First-principles data

crystal; symmetry; method; states at Fermi level with spin-orbit coupling [per eV per atom]
La2Pd4Pt2Ge; I4/mmm; r2SCAN; 0.36
Sc4AuSbO; Cmcm; r2SCAN; 0.38
V12AuGe3; Pmmm; r2SCAN; 0.94
Rb3Pb2CuCl9; P-3m1; r2SCAN+rVV10; 0.13